Computed values

| compound | system | functional | length of the new Zr-N bond in the product [Å] |
|---|---|---|---|
| β-Si₃N₄(0001) with mixed NH₂ (6.0 per nm²) and NH (6.0 per nm²) termination | reaction N-H* + Zr(NMe2)4 → N-Zr(NMe2)3* + HNMe2 (first ligand exchange), slab model with a 1.50 nm² lateral cell | r2SCAN+rVV10 | 2.14 |